{"formula": "TiN(001)/P4mm-BaTiO3(001)/TiN(001) capacitor under short-circuit boundary conditions", "case": "16 cation planes thick, ending in TiO2 below and BaO above, rock-salt TiN strained to fit the film, abrupt single-domain model, polarized toward the top interface, at the interface that the polarization points toward", "xc": "r2SCAN+rVV10", "remark": "not checked against measurements; the electrode is strained by up to 6.1%", "distance from the film's outermost cations to the electrode's first plane [Å]": 2.90, "buckling of the electrode's first plane [Å]": 0.37, "Bader charge of the nearer half of the electrode [e/nm²]": -0.52, "mean Bader charge of the film's outermost O [e]": -1.28, "greatest height of the film's O beyond its outermost cations [Å]": -0.01}
{"formula": "ferroelectric Pca2_1 Hf0.5Zr0.5O2(001) film sandwiched between Mo(110) electrodes under short-circuit conditions", "case": "8 cation planes thick, ordered alloy, bcc Mo strained to fit the film, single domain, polarization counted from cubic fluorite, with Si in place of all the outermost cations at its top interface, polarized toward the top interface, at the interface that the polarization points away from", "xc": "r2SCAN+rVV10", "remark": "not checked against measurements; an interface reacted", "distance from the film's outermost cations to the electrode's first plane [Å]": 2.77, "buckling of the electrode's first plane [Å]": 0.29, "Bader charge of the nearer half of the electrode [e/nm²]": 2.96, "mean Bader charge of the film's outermost O [e]": -1.25, "greatest height of the film's O beyond its outermost cations [Å]": 1.46}
{"formula": "ferroelectric Pca2_1 Hf0.5Zr0.5O2(001) film sandwiched between W(110) electrodes under short-circuit conditions", "case": "8 cation planes thick, ordered alloy, bcc W strained to fit the film, abrupt single-domain model, polarization counted from cubic fluorite, with 1/2 O added for each outermost cation at its top interface, polarized toward the top interface, at the interface that the polarization points away from", "xc": "r2SCAN+rVV10", "remark": "not checked against measurements", "distance from the film's outermost cations to the electrode's first plane [Å]": 2.78, "buckling of the electrode's first plane [Å]": 0.24, "Bader charge of the nearer half of the electrode [e/nm²]": 3.19, "mean Bader charge of the film's outermost O [e]": -1.26, "greatest height of the film's O beyond its outermost cations [Å]": 1.48}
{"formula": "shorted capacitor of monoclinic (P21/c) Hf0.5Zr0.5O2 (001) between Si-ended CoSi2(001) electrodes", "case": "8 cation planes thick, ordered alloy, clamped to the polar phase's lattice, twofold axis a along the polar phase's long axis, fluorite-type CoSi2 strained to fit the film, abrupt single-domain model, at the wider of its two interfaces", "xc": "r2SCAN+rVV10", "remark": "not checked against measurements; the electrode is strained by up to 5.1%", "distance from the film's outermost cations to the electrode's first plane [Å]": 2.59, "buckling of the electrode's first plane [Å]": 0.17, "Bader charge of the nearer half of the electrode [e/nm²]": 2.64, "mean Bader charge of the film's outermost O [e]": -1.49, "greatest height of the film's O beyond its outermost cations [Å]": 0.99}
{"formula": "ferroelectric Pca2_1 Hf0.5Zr0.5O2(111) film sandwiched between Ru(0001) electrodes under short-circuit conditions", "case": "6 cation planes thick, ordered alloy, hcp Ru strained to fit the film, abrupt single-domain model, polarization counted from cubic fluorite, with 1/4 O removed for each outermost cation at its top interface, polarized away from the top interface, at the interface that the polarization points toward", "xc": "r2SCAN+rVV10", "remark": "not checked against measurements", "distance from the film's outermost cations to the electrode's first plane [Å]": 2.79, "buckling of the electrode's first plane [Å]": 0.15, "Bader charge of the nearer half of the electrode [e/nm²]": -0.80, "mean Bader charge of the film's outermost O [e]": -1.27, "greatest height of the film's O beyond its outermost cations [Å]": 0.79}
{"formula": "wurtzite Al0.67Sc0.33N(0001) thin-film capacitor with its top and bottom Al(111) electrodes shorted together", "case": "8 cation planes thick, ordered alloy with zigzag chains of the rarer cation, fcc Al strained to fit the film, abrupt single-domain model, with 1/3 N added for each outermost cation at its top interface, polarized away from the top interface, at the interface that the polarization points toward", "xc": "r2SCAN+rVV10", "remark": "not checked against measurements; an electrode reconstructed", "distance from the film's outermost cations to the electrode's first plane [Å]": 2.69, "buckling of the electrode's first plane [Å]": 0.14, "Bader charge of the nearer half of the electrode [e/nm²]": -2.73, "mean Bader charge of the film's outermost N [e]": -2.24, "greatest height of the film's N beyond its outermost cations [Å]": -0.52}
{"formula": "polar o-phase (Pca21) ZrO2(001) capacitor with VO2-terminated SrVO3(001) top and bottom electrodes shorted together", "case": "8 cation planes thick, cubic perovskite SrVO3 strained to fit the film, abrupt single-domain model, polarization counted from cubic fluorite, at the interface that the polarization points away from", "xc": "r2SCAN+rVV10", "remark": "not checked against measurements; the electrode is strained by up to 6.3%; an electrode reconstructed", "distance from the film's outermost cations to the electrode's first plane [Å]": 2.57, "buckling of the electrode's first plane [Å]": 2.01, "Bader charge of the nearer half of the electrode [e/nm²]": 2.18, "mean Bader charge of the film's outermost O [e]": -1.29, "greatest height of the film's O beyond its outermost cations [Å]": 1.36}
{"formula": "short-circuited Fe(001)/BaTiO3(001)/Fe(001) capacitor with a tetragonal P4mm film", "case": "17 cation planes thick, ending in TiO2, bcc Fe strained to fit the film, abrupt single-domain model, at the interface that the polarization points toward", "xc": "r2SCAN+rVV10", "remark": "not checked against measurements", "distance from the film's outermost cations to the electrode's first plane [Å]": 1.87, "buckling of the electrode's first plane [Å]": 0.00, "Bader charge of the nearer half of the electrode [e/nm²]": 2.19, "mean magnetic moment in the electrode's first plane [μB]": 2.88, "mean Bader charge of the film's outermost O [e]": -1.26, "greatest height of the film's O beyond its outermost cations [Å]": -0.05}
{"formula": "short-circuited metal-ferroelectric-metal capacitor of P4mm PbTiO3(001) with RuO2-terminated SrRuO3(001) as the metal", "case": "17 cation planes thick, ending in PbO, at -1% biaxial strain, cubic perovskite SrRuO3 strained to fit the film, abrupt single-domain model, at the interface that the polarization points away from", "xc": "r2SCAN+rVV10", "remark": "not checked against measurements", "distance from the film's outermost cations to the electrode's first plane [Å]": 2.39, "buckling of the electrode's first plane [Å]": 0.13, "Bader charge of the nearer half of the electrode [e/nm²]": 0.31, "mean Bader charge of the film's outermost O [e]": -1.08, "greatest height of the film's O beyond its outermost cations [Å]": 0.37}
{"formula": "shorted capacitor of monoclinic (P21/c) ZrO2 (001) between Ti-ended TiN(111) electrodes", "case": "8 cation planes thick, clamped to the polar phase's lattice, twofold axis a along the polar phase's long axis, rock-salt TiN strained to fit the film, abrupt single-domain model, at the wider of its two interfaces", "xc": "r2SCAN+rVV10", "remark": "not checked against measurements; the film reconstructed here", "distance from the film's outermost cations to the electrode's first plane [Å]": 2.67, "buckling of the electrode's first plane [Å]": 0.16, "Bader charge of the nearer half of the electrode [e/nm²]": 5.93, "mean Bader charge of the film's outermost O [e]": -1.42, "greatest height of the film's O beyond its outermost cations [Å]": 1.49}
{"formula": "ferroelectric Pca2_1 ZrO2(001) film sandwiched between Ir(111) electrodes under short-circuit conditions", "case": "8 cation planes thick, fcc Ir strained to fit the film, abrupt single-domain model, polarization counted from cubic fluorite, at the interface that the polarization points away from", "xc": "r2SCAN+rVV10", "remark": "not checked against measurements; the electrode is strained by up to 6.2%; the film reconstructed here", "distance from the film's outermost cations to the electrode's first plane [Å]": 3.12, "buckling of the electrode's first plane [Å]": 0.15, "Bader charge of the nearer half of the electrode [e/nm²]": 1.07, "mean Bader charge of the film's outermost O [e]": -1.15, "greatest height of the film's O beyond its outermost cations [Å]": 1.18}
{"formula": "short-circuited Pt(001)/BaTiO3(001)/Pt(001) capacitor with a tetragonal P4mm film", "case": "25 cation planes thick, ending in TiO2, fcc Pt strained to fit the film, abrupt single-domain model, at the interface that the polarization points toward", "xc": "r2SCAN+rVV10", "remark": "not checked against measurements", "distance from the film's outermost cations to the electrode's first plane [Å]": 2.00, "buckling of the electrode's first plane [Å]": 0.00, "Bader charge of the nearer half of the electrode [e/nm²]": -0.39, "mean Bader charge of the film's outermost O [e]": -1.15, "greatest height of the film's O beyond its outermost cations [Å]": -0.14}
{"formula": "VN/o-HfO2/VN stack in short circuit ((001)-oriented Pca2_1 film, V-terminated (111) electrodes)", "case": "8 cation planes thick, rock-salt VN strained to fit the film, abrupt single-domain model, polarization counted from cubic fluorite, at the interface that the polarization points away from", "xc": "r2SCAN+rVV10", "remark": "not checked against measurements", "distance from the film's outermost cations to the electrode's first plane [Å]": 2.77, "buckling of the electrode's first plane [Å]": 0.27, "Bader charge of the nearer half of the electrode [e/nm²]": 4.69, "mean Bader charge of the film's outermost O [e]": -1.34, "greatest height of the film's O beyond its outermost cations [Å]": 1.72}
{"formula": "a shorted capacitor of polar (Pca21) ZrO2 (001) between N-ended MoN(0001) electrodes", "case": "8 cation planes thick, NiAs-type MoN strained to fit the film, abrupt single-domain model, polarization counted from cubic fluorite, at the interface that the polarization points toward", "xc": "r2SCAN+rVV10", "remark": "not checked against measurements; the electrode is strained by up to 7.6%; an electrode reconstructed; the film reconstructed here", "distance from the film's outermost cations to the electrode's first plane [Å]": 1.79, "buckling of the electrode's first plane [Å]": 0.30, "Bader charge of the nearer half of the electrode [e/nm²]": -4.73, "mean Bader charge of the film's outermost O [e]": -1.06, "greatest height of the film's O beyond its outermost cations [Å]": 0.45}
{"formula": "wurtzite-type Al0.75Y0.25N(0001) capacitor with Si-terminated CoSi2(111) electrodes at zero bias", "case": "8 cation planes thick, ordered alloy with zigzag chains of the rarer cation, fluorite-type CoSi2 strained to fit the film, abrupt single-domain model, at the interface that the polarization points away from", "xc": "r2SCAN+rVV10", "remark": "not checked against measurements; an electrode reconstructed", "distance from the film's outermost cations to the electrode's first plane [Å]": 2.35, "buckling of the electrode's first plane [Å]": 0.06, "Bader charge of the nearer half of the electrode [e/nm²]": 5.02, "mean Bader charge of the film's outermost N [e]": -2.23, "greatest height of the film's N beyond its outermost cations [Å]": 0.71}
{"formula": "a shorted capacitor of polar (Pca21) Hf0.5Zr0.5O2 (001) between N-ended NbN(111) electrodes", "case": "8 cation planes thick, ordered alloy, rock-salt NbN strained to fit the film, abrupt single-domain model, polarization counted from cubic fluorite, at the interface that the polarization points away from", "xc": "r2SCAN+rVV10", "remark": "not checked against measurements; an electrode reconstructed; the film reconstructed here", "distance from the film's outermost cations to the electrode's first plane [Å]": 3.71, "buckling of the electrode's first plane [Å]": 0.25, "Bader charge of the nearer half of the electrode [e/nm²]": 2.41, "mean Bader charge of the film's outermost O [e]": -1.30, "greatest height of the film's O beyond its outermost cations [Å]": 1.35}
{"formula": "wurtzite Al0.67Sc0.33N(0001) thin-film capacitor with its top and bottom Pt(111) electrodes shorted together", "case": "8 cation planes thick, ordered alloy with zigzag chains of the rarer cation, fcc Pt strained to fit the film, abrupt single-domain model, with 2/3 N added for each outermost cation at its top interface, polarized toward the top interface, at the interface that the polarization points toward", "xc": "r2SCAN+rVV10", "remark": "not checked against measurements", "distance from the film's outermost cations to the electrode's first plane [Å]": 2.87, "buckling of the electrode's first plane [Å]": 0.13, "Bader charge of the nearer half of the electrode [e/nm²]": 2.03, "mean Bader charge of the film's outermost N [e]": -1.74, "greatest height of the film's N beyond its outermost cations [Å]": 1.75}
{"formula": "TiN/o-Hf0.5Zr0.5O2/TiN stack in short circuit ((001)-oriented Pca2_1 film, Ti-terminated (111) electrodes)", "case": "8 cation planes thick, ordered alloy, at -1% biaxial strain, rock-salt TiN strained to fit the film, abrupt single-domain model, polarization counted from cubic fluorite, at the interface that the polarization points away from", "xc": "r2SCAN+rVV10", "remark": "not checked against measurements", "distance from the film's outermost cations to the electrode's first plane [Å]": 2.79, "buckling of the electrode's first plane [Å]": 0.16, "Bader charge of the nearer half of the electrode [e/nm²]": 6.16, "mean Bader charge of the film's outermost O [e]": -1.40, "greatest height of the film's O beyond its outermost cations [Å]": 1.68}
{"formula": "(001)-oriented polar orthorhombic Hf0.5Zr0.5O2 film (space group Pca2_1) between two short-circuited VN(110) electrodes", "case": "8 cation planes thick, ordered alloy, rock-salt VN strained to fit the film, single domain, polarization counted from cubic fluorite, at the interface that the polarization points toward", "xc": "r2SCAN+rVV10", "remark": "not checked against measurements; the electrode is strained by up to 6.4%; an electrode reconstructed; an interface reacted; the film reconstructed here", "distance from the film's outermost cations to the electrode's first plane [Å]": 1.97, "buckling of the electrode's first plane [Å]": 0.84, "Bader charge of the nearer half of the electrode [e/nm²]": -1.04, "mean Bader charge of the film's outermost O [e]": -1.30, "greatest height of the film's O beyond its outermost cations [Å]": 0.97}
{"formula": "short-circuited metal-ferroelectric-metal capacitor of P4mm BaTiO3(001) with RuO2-terminated SrRuO3(001) as the metal", "case": "17 cation planes thick, ending in BaO, cubic perovskite SrRuO3 strained to fit the film, abrupt single-domain model, with Sr in place of all the outermost cations at its top interface, polarized toward the top interface, at the interface that the polarization points toward", "xc": "r2SCAN+rVV10", "remark": "not checked against measurements", "distance from the film's outermost cations to the electrode's first plane [Å]": 1.89, "buckling of the electrode's first plane [Å]": 0.04, "Bader charge of the nearer half of the electrode [e/nm²]": -2.01, "mean Bader charge of the film's outermost O [e]": -1.18, "greatest height of the film's O beyond its outermost cations [Å]": -0.07}
{"formula": "short-circuited metal-insulator-metal stack of W(110), tetragonal P42/nmc HfO2(100) and W(110)", "case": "8 cation planes thick, clamped to the polar phase's lattice, pseudocubic indices, fourfold axis in the plane along the polar phase's long axis, bcc W strained to fit the film, abrupt single-domain model, at the wider of its two interfaces", "xc": "r2SCAN+rVV10", "remark": "not checked against measurements", "distance from the film's outermost cations to the electrode's first plane [Å]": 2.67, "buckling of the electrode's first plane [Å]": 0.23, "Bader charge of the nearer half of the electrode [e/nm²]": 1.94, "mean Bader charge of the film's outermost O [e]": -1.27, "greatest height of the film's O beyond its outermost cations [Å]": 1.18}
{"formula": "a shorted capacitor of polar (Pca21) Hf0.5Zr0.5O2 (111) between Pd(111) electrodes", "case": "6 cation planes thick, ordered alloy, fcc Pd strained to fit the film, abrupt single-domain model, polarization counted from cubic fluorite, at the interface that the polarization points away from", "xc": "r2SCAN+rVV10", "remark": "not checked against measurements", "distance from the film's outermost cations to the electrode's first plane [Å]": 2.96, "buckling of the electrode's first plane [Å]": 0.17, "Bader charge of the nearer half of the electrode [e/nm²]": 0.65, "mean Bader charge of the film's outermost O [e]": -1.23, "greatest height of the film's O beyond its outermost cations [Å]": 1.07}
{"formula": "wurtzite-type Al0.75Sc0.25N(0001) capacitor with Zr-terminated ZrN(111) electrodes at zero bias", "case": "8 cation monolayers, zigzag-chain minority-cation order, rs-ZrN epitaxially strained to the film, abrupt interfaces, single-domain state, values for the interface that P points toward", "xc": "r2SCAN+rVV10", "remark": "not checked against measurements", "distance from the film's outermost cations to the electrode's first plane [Å]": 2.46, "buckling of the electrode's first plane [Å]": 0.09, "Bader charge of the nearer half of the electrode [e/nm²]": 2.80, "mean Bader charge of the film's outermost N [e]": -2.28, "greatest height of the film's N beyond its outermost cations [Å]": -0.39}
{"formula": "polar o-phase (Pca21) HfO2(001) capacitor with LaO-terminated LaNiO3(001) top and bottom electrodes shorted together", "case": "8 cation planes thick, cubic perovskite LaNiO3 strained to fit the film, abrupt single-domain model, polarization counted from cubic fluorite, at the interface that the polarization points toward", "xc": "r2SCAN+rVV10", "remark": "not checked against measurements; the electrode is strained by up to 6.6%; an electrode reconstructed", "distance from the film's outermost cations to the electrode's first plane [Å]": 1.92, "buckling of the electrode's first plane [Å]": 1.39, "Bader charge of the nearer half of the electrode [e/nm²]": -1.63, "mean Bader charge of the film's outermost O [e]": -1.34, "greatest height of the film's O beyond its outermost cations [Å]": 0.85}